Computed values

Task: estimate the r2SCAN result for an added Cu atom in titanium (space group P6<sub>3</sub>/mmc, hexagonal) (having taken the site of one Ti, which it pushed off).
Answer: Cu site moment, m(Cu) 0 μB, trace of the relaxation volume tensor 12.9 Å3 and d<sub>min</sub>(Cu-Ti) 2.29 Å

Q: What does r2SCAN give for the Cu-C pair (Cu on Co's site and interstitial C) in cobalt (space group Fm-3m, cubic) (108-site supercell, 3.04 Å apart, sharing 3 host neighbours, C beside 6 Co)?
A: The Cu site moment, m(Cu) is 0.03 μB and the C site moment, m(C) is 0.15 μB.